DFT results

Crystal, Symmetry, Theory, Result
Zn₂CuGeSe₄, I4̄2m, r2SCAN, mean net atomic charge of Cu from Bader analysis 0.43 e; mean net atomic charge of Zn from Bader analysis 0.82 e; mean net atomic charge of Ge from Bader analysis 0.79 e; mean net atomic charge of Se from Bader analysis -0.71 e
Bi₄Pd₅, C2/m, r2SCAN, mean net atomic charge of Pd from Bader analysis -0.37 e; mean net atomic charge of Bi from Bader analysis 0.46 e
Nb6PtSn, Pm-3, r2SCAN, mean net atomic charge of Nb from Bader analysis 0.50 e; mean net atomic charge of Pt from Bader analysis -2.00 e; mean net atomic charge of Sn from Bader analysis -1.02 e
CaC6, R-3m, r2SCAN, mean net atomic charge of Ca from Bader analysis 1.36 e; mean net atomic charge of C from Bader analysis -0.23 e
Ba4ZnIn2, I4/mmm, r2SCAN, mean net atomic charge of Ba from Bader analysis 1.04 e; mean net atomic charge of Zn from Bader analysis -1.17 e; mean net atomic charge of In from Bader analysis -1.50 e
nickel diphosphide, Pnnm, r2SCAN, mean net atomic charge of Ni from Bader analysis 0.17 e; mean net atomic charge of P from Bader analysis -0.09 e
InRbCs₂Cl₆, Pmmn, r2SCAN+rVV10, mean net atomic charge of Cs from Bader analysis 0.89 e; mean net atomic charge of Rb from Bader analysis 0.85 e; mean net atomic charge of In from Bader analysis 1.76 e; mean net atomic charge of Cl from Bader analysis -0.73 e
Pt2AuZn4, Cmmm, r2SCAN, mean net atomic charge of Pt from Bader analysis -0.85 e; mean net atomic charge of Au from Bader analysis -0.63 e; mean net atomic charge of Zn from Bader analysis 0.58 e